compound & symmetry & system & theory & remark & change in relaxed ideal work of fracture per B atom (energy at the new surface minus that in the bulk, negative if embrittling) [eV] & relative change in relaxed work of separation with respect to the pure crystal [%] & relaxed cleavage energy (sum over both faces) [J m-2] \\
\hline
TaN & P-6m2 & cleavage through a sheet of interstitial B in the (10-10) plane, WC-type structure, 2.95 B per nm² or 1 per 4 primitive cells of the plane, neutral cell, cut between atomic planes 1.70 Å apart, with N outermost on one side and Ta on the other & r²SCAN+rVV10 on r²SCAN geometries & not checked against measurements; r2SCAN probably overstates the clean faces' magnetism; the clean faces are a reconstruction, which may need heat to form & -3.05 & -29.2 & 3.49 \\
cobalt disilicide & Fm-3m, No. 225 & (111) cleavage with B occupying interstitial sites on the fracture plane, CaF2-type structure, B areal density 2.05 nm⁻² or 1 per 4 in-plane primitive cells, neutral supercell, cut between layers spaced 1.53 Å, Si outermost on both faces & PBEsol on rescaled r²SCAN geometries & not checked against measurements; may depend on the slab's thickness & -1.23 & -11.8 & 3.02 \\